Calculated properties

Calculations on NiTeS (space group Pmn21, orthorhombic) with r²SCAN yield a ⟨q_Bader⟩(Ni) of 0.52 e, a ⟨q_Bader⟩(Te) of 0.18 e and a ⟨q_Bader⟩(S) of -0.70 e.
Calculations on CsAgCu2I4 (space group I222, orthorhombic) with r2SCAN+rVV10 yield a ⟨q_Bader⟩(Cs) of 0.81 e, a ⟨q_Bader⟩(Ag) of 0.34 e, a ⟨q_Bader⟩(Cu) of 0.32 e and a ⟨q_Bader⟩(I) of -0.45 e.